Computed values

crystal, symmetry, case, theory, remark, result
PbGe2C3, P3m1, on the lattice of PbSi2C3, PET-OMat-S (machine-learned potential), -, lowest optical phonon at the zone centre (negative if imaginary) 74.43 cm⁻¹
Al3 Ga1 In4 N8, Cm, -, PET-OMat-S (machine-learned potential), without LO-TO splitting, highest zone-center phonon frequency 720 cm⁻¹